Simulation summary

Within r2SCAN meta-GGA, MgCo6GaC2 (space group Fm-3m) (+3% uniaxial strain parallel to [111]) is found to have a net magnetization of 0.53 μB per atom.